DFT results

Compound; Symmetry; Case; Method; E_f(q = +1, EF = E_VBM) [eV]; E_f(q = 0, EF = E_VBM) [eV]
BKNa2O3; Pmmn; point defect Ba_K, at the defect's most favorable μ limit; r2SCAN with HSE06 band edges; -2.39; 2.11